Calculated properties

GaMo3Se3 (P-3) by r2SCAN+rVV10 → net magnetization 0.00 μ_B/atom
BiAl2O5 (P4/mmm) by r2SCAN+rVV10 → net magnetization 0.00 μ_B/atom
ScGeIF5 (Cm) by r2SCAN+rVV10 → net magnetization 0.00 μ_B/atom
Lu3CuO5 (Pnma) by r2SCAN meta-GGA → net magnetization 0.00 μ_B/atom
(NH4)3Cu4F11 (C2) by r2SCAN+U → net magnetization 0.00 μ_B/atom
Ag2BeSiO4 (I-4) by r2SCAN meta-GGA → net magnetization 0.00 μ_B/atom
SrNdMnRuO6 (P21) by r2SCAN+U (remark: 4f moments left out) → net magnetization 0.20 μ_B/atom
Mn4Ni2As (P4/mmm) by r2SCAN meta-GGA → net magnetization 0.00 μ_B/atom
Fe5Co2Al7 (C2/m) by r2SCAN meta-GGA → net magnetization 0.00 μ_B/atom
Ta2Te5 (P63/mmc) by r2SCAN+rVV10 (remark: the magnetic order is undecided) → net magnetization 0.14 μ_B/atom
Mg2CuSn (F-43m) by r2SCAN+rVV10 → net magnetization 0.00 μ_B/atom
Mg3Au (Pmmn) by r2SCAN meta-GGA → net magnetization 0.00 μ_B/atom